Calculated properties

Task: estimate the DFT-PBEsol result for a neutral copper-on-cobalt antisite (Cu_Co) in Co-Cu-Al compound CoCuAl2 (space group P4/mmm) (pure-element reservoirs, 32-atom supercell).
Answer: formation energy E_f 0.80 eV

Q: What does DFT-PBEsol give for gallium on the silicon site (Ga_Si) (site 2 of 7) in 21R-silicon carbide (space group R3m) (Ga doping level: 14.3%)?
A: The calculated E_LUMO − E_HOMO is 0.000 eV.

Task: estimate the DFT-r2SCAN result for the (11-20) surface of indium aluminum oxide InAlO3 (space group R3m) (thickness t = 11.4 Å).
Answer: calculated band gap 2.18 eV

Task: estimate the DFT-PBEsol result for chlorine on the tellurium site (Cl_Te) (6-fold site) in a sheet of GeIn2Te4 (Cl doping level: 6.25%).
Answer: density of states within about 0.4 eV of the Fermi energy 0.243 states/eV per atom

Task: estimate the GLLB-SC result for Hf3S3TeSe2 (space group P31m).
Answer: m_h* (harmonic average over directions) 0.309 m_e

Task: estimate the DFT (LDA) result for the (11-20) surface of ScGaO3 (space group R-3) (10.4 Å film).
Answer: calculated band gap 2.94 eV

Q: What does DFT-PBE give for a (11-20) film of GaAlN2 (about 8 Å thick, with B for the outermost Ga)?
A: The nearest-neighbor distance averaged over all atoms is 1.736 angstrom, the vertical distance between the top and bottom atoms is 5.894 angstrom and the substituent–host nearest-neighbor distance in the film is 1.458 angstrom.

Task: estimate the DFT-r2SCAN result for silicon on the nitrogen site (Si_N) (site 2 of 3) in gallium aluminum nitride GaAl5N6 (space group P31m) (1 in every 18 substituted).
Answer: calculated largest eigenvalue gap in the neighborhood of the Fermi level 1.856 eV and calculated E_LUMO − E_HOMO 0.000 eV

Task: estimate the PW91 result for the (11-20) surface of wurtzite beryllia (space group P6_3mc) (thickness t = 10.8 Å) (remark: doubtful: it includes the strain energy of another functional's geometry).
Answer: surface energy per unit area 1.41 J/m²

Q: What does DFT-PBE give for neutral oxygen in an interstitial position (O_i) in Nb2WCN2 (space group P3m1) (24 atoms/cell)?
A: The density of states within about 0.4 eV of the Fermi energy is 0.195 states/eV per atom.

Task: estimate the DFT-r2SCAN result for the (110) surface of Pd-Ni compound PdNi3 (space group Pmmm) (thickness t = 8.3 Å).
Answer: E_vac − E_F 4.85 eV

Q: What does RPBE give for neutral hydrogen in an interstitial position (H_i) in Ag-Al compound AgAl (space group Pmmn) (-1.2% biaxial strain in the (010) plane, 32-atom supercell)?
A: The density of states within about 0.4 eV of the Fermi energy is 0.270 states/eV per atom.